First-principles data

a-InZnO (In:Zn = 1:3), O atom (bonded to 2 In and 1 Zn; 3.10 Å from the defect) at an O vacancy (charge +2; the missing O was bonded to 4 Zn; nearest metals Zn at 2.4 Å, Zn at 2.5 Å, Zn at 2.6 Å, Zn at 2.6 Å and Zn at 3.3 Å)
functional: HSE06 on r²SCAN geometries
remark: such values missed their lab check; a learned potential made the glass; includes a lasting rearrangement of the glass
quadrupole coupling C_Q of ¹⁷O: 4.08 MHz

glassy Ga$_{2}$O$_{3}$, O atom (bonded to 3 Ga; 2.75 Å from the defect) at an O vacancy holding one H (charge -1; as H on metal; the missing O was bonded to 3 Ga; nearest metals Ga at 1.6 Å, Ga at 1.9 Å, Ga at 2.4 Å, Ga at 3.2 Å and Ga at 3.5 Å)
functional: LAK on r²SCAN geometries
remark: such values missed their lab check; a learned potential made the glass; metals trap two of the electrons, and in HSE06 such forms are almost never as stable as charge +1; the sign means little, as η is near 1
quadrupole coupling C_Q of ¹⁷O: -3.06 MHz

amorphous InGaZnO4 of low density (5.53 g/cm³), O atom (bonded to 2 In, 1 Ga and 1 Zn; 3.28 Å from the defect) at an O vacancy holding one H (charge -1; as H on metal; the missing O was bonded to 3 In and 1 Ga; nearest metals Ga at 2.0 Å, In at 2.2 Å, In at 2.3 Å, In at 2.7 Å and In at 3.0 Å)
functional: DFT-r2SCAN
remark: such values missed their lab check; a learned potential made the glass; metals trap two of the electrons, and in HSE06 such forms are almost never as stable as charge +1
quadrupole coupling C_Q of ¹⁷O: 3.09 MHz
field-gradient asymmetry η: 0.55

In-Ga-Zn oxide (amorphous, 1:1:4 metal atomic ratio), O atom (bonded to 1 In, 1 Ga and 1 Zn; 1.59 Å from the defect) at interstitial H (charge +1; as a hydroxyl; nearest metals Zn at 2.5 Å, In at 2.6 Å, Ga at 2.7 Å, In at 2.8 Å and Zn at 2.9 Å)
functional: LAK on r²SCAN geometries
remark: such values missed their lab check; a learned potential made the glass
quadrupole coupling C_Q of ¹⁷O: -3.22 MHz

In-Ga-Zn oxide (amorphous, 5:1:6 metal atomic ratio), O atom (bonded to 1 In and 3 Zn; to 2 In and 2 Zn without the defect; 3.96 Å from the defect) at an O vacancy holding two H (charge 0; as two H on metals; the missing O was bonded to 2 In and 1 Ga; nearest metals Ga at 1.8 Å, In at 2.1 Å, Zn at 3.0 Å, In at 3.2 Å and Zn at 3.4 Å)
functional: HSE06 on r²SCAN geometries
remark: such values missed their lab check; a learned potential made the glass; includes a lasting rearrangement of the glass
quadrupole coupling C_Q of ¹⁷O: 1.71 MHz

In-Ga-Zn oxide (amorphous, 1:3:2 metal atomic ratio), O atom (bonded to 2 Ga and 1 Zn; 3.53 Å from the defect) at interstitial H (charge -1; as a hydroxyl; nearest metals Ga at 2.4 Å, Zn at 2.6 Å, In at 3.0 Å, Ga at 3.1 Å and Zn at 3.3 Å)
functional: LAK on r²SCAN geometries
remark: such values missed their lab check; a learned potential made the glass; metals trap two of the electrons, and in HSE06 such forms are almost never as stable as charge +1; includes a lasting rearrangement of the glass
quadrupole coupling C_Q of ¹⁷O: 5.44 MHz

In-Ga-Zn oxide (amorphous, 2:1:1 metal atomic ratio), O atom (bonded to 3 In; 3.22 Å from the defect) at interstitial H (charge +1; as a hydroxyl; nearest metals Zn at 2.5 Å, In at 2.7 Å, In at 2.8 Å, In at 3.2 Å and In at 3.2 Å)
functional: HSE06 on r²SCAN geometries
remark: such values missed their lab check; a learned potential made the glass
quadrupole coupling C_Q of ¹⁷O: 6.49 MHz

In-Ga-Zn oxide (amorphous, 4:2:3 metal atomic ratio), O atom (neighbours Zn at 1.89 Å (which has 4 O), In at 2.07 Å (4 O), In at 2.15 Å (6 O); 2.56 Å from the defect) at interstitial H (charge -1; as H on metal; nearest metals In at 1.8 Å, In at 2.0 Å, Ga at 2.8 Å, Zn at 3.3 Å and Zn at 3.4 Å)
functional: DFT-r2SCAN
remark: such values missed their lab check; a learned potential made the glass; usually not the lowest form at this charge; includes a lasting rearrangement of the glass
quadrupole coupling C_Q of ¹⁷O: 4.21 MHz
field-gradient asymmetry η: 0.05

In-Ga-Zn oxide (amorphous, 1:3:6 metal atomic ratio), O atom (bonded to 2 Ga and 1 Zn at 1.82 to 1.95 Å), defect-free, melt-quenched sample 4
functional: HSE06 on r²SCAN geometries
remark: such values missed their lab check; a learned potential made the glass
quadrupole coupling C_Q of ¹⁷O: 5.86 MHz

amorphous In-Ga-Zn oxide (In:Ga:Zn = 2:1:2), O atom (bonded to 3 In and 1 Ga at 1.84 to 2.50 Å), defect-free, quenched sample 3
functional: DFT-r2SCAN
remark: such values missed their lab check; a learned potential made the glass
quadrupole coupling C_Q of ¹⁷O: -4.50 MHz
field-gradient asymmetry η: 0.18

a-InZnO (In:Zn = 1:1), O atom (bonded to 3 In and 1 Zn; 3.56 Å from the defect) at interstitial H (charge +1; as a hydroxyl; nearest metals Zn at 2.5 Å, Zn at 2.6 Å, Zn at 2.6 Å, Zn at 2.7 Å and Zn at 2.7 Å)
functional: DFT-r2SCAN
remark: such values missed their lab check; a learned potential made the glass; the structure isn't a minimum in HSE06; includes a lasting rearrangement of the glass
quadrupole coupling C_Q of ¹⁷O: 3.42 MHz
field-gradient asymmetry η: 0.47

amorphous In2O3, O atom (of a hydroxyl; neighbours In at 2.16 Å (which has 5 O), In at 2.33 Å (5 O), In at 2.34 Å (6 O); H at 0.967 Å; 0.97 Å from the defect) at interstitial H (charge +1; as a hydroxyl; nearest metals In at 2.7 Å, In at 2.7 Å, In at 2.7 Å, In at 2.8 Å and In at 2.9 Å)
functional: LAK on r²SCAN geometries
remark: such values missed their lab check; a learned potential made the glass
quadrupole coupling C_Q of ¹⁷O: -6.63 MHz
field-gradient asymmetry η: 0.13

In-Ga-Zn oxide (amorphous, 3:1:2 metal atomic ratio), O atom (bonded to 1 Ga and 2 Zn; to 1 In, 1 Ga and 2 Zn without the defect; 3.15 Å from the defect) at an O vacancy (charge +2; the missing O was bonded to 1 In, 1 Ga and 2 Zn; nearest metals Zn at 2.6 Å, Zn at 2.9 Å, Ga at 3.1 Å, In at 3.1 Å and In at 3.4 Å)
functional: HSE06 on r²SCAN geometries
remark: such values missed their lab check; a learned potential made the glass; includes a lasting rearrangement of the glass
quadrupole coupling C_Q of ¹⁷O: 4.65 MHz

In-Ga-Zn oxide (amorphous, 4:1:1 metal atomic ratio), O atom (bonded to 4 In at 2.12 to 2.30 Å), defect-free, melt-quenched sample 1
functional: DFT-r2SCAN
remark: such values missed their lab check; a learned potential made the glass
quadrupole coupling C_Q of ¹⁷O: 1.44 MHz
field-gradient asymmetry η: 0.60

In-Ga-Zn oxide (amorphous, 5:1:3 metal atomic ratio), O atom (bonded to 3 In; 2.86 Å from the defect) at an O vacancy holding two H (charge +2; as one H on metal and a hydroxyl; the missing O was bonded to 3 In and 1 Zn; nearest metals In at 2.1 Å, In at 2.1 Å, In at 2.6 Å, Zn at 2.7 Å and In at 3.6 Å)
functional: HSE06 on r²SCAN geometries
remark: such values missed their lab check; a learned potential made the glass; includes a lasting rearrangement of the glass
quadrupole coupling C_Q of ¹⁷O: 6.17 MHz